Simulation summary

When the (100) ZnO surface (Pbca, No. 61) (8.2 Å thick) is calculated with HSE06, the surface energy is 0.61 J/m2. When the (100) YSc<sub>4</sub>N<sub>5</sub> surface (I4/m, No. 87) (14.4 Å thick) is calculated with MS2 (remark: doubtful: it includes the strain energy of another functional's geometry), the surface energy is 1.81 J/m2. When the (11-20) Ni<sub>2</sub>AuSn<sub>4</sub> surface (R-3m, No. 166) (6.3 Å thick) is calculated with HSE06 (remark: doubtful: it includes the strain energy of another functional's geometry), the surface energy is 0.89 J/m2. When the (110) Ti<sub>5</sub>Ni<sub>3</sub> surface (P4/mmm, No. 123) (6.3 Å thick) is calculated with r2SCAN, the surface energy is 2.02 J/m2. When the (110) Ru<sub>3</sub>Pt<sub>5</sub> surface (P4/mmm, No. 123) (3.8 Å thick) is calculated with HSE06 (remark: doubtful: it includes the strain energy of another functional's geometry), the surface energy is 2.32 J/m2. We ran r2SCAN on the (001) tetragonal CsO<sub>2</sub> surface (14.3 Å thick) and found that its surface energy is 0.14 J/m2. When the (110) VMo<sub>3</sub> surface (Fm-3m, No. 225) (8.7 Å thick) is calculated with PET-OMat-S (machine-learned potential), the surface energy is 2.82 J/m2. We ran LDA on the (001) TiVSn surface (I4/mmm, No. 139) (7.1 Å thick) (remark: doubtful: it includes the strain energy of another functional's geometry) and found that its surface energy is 0.98 J/m2.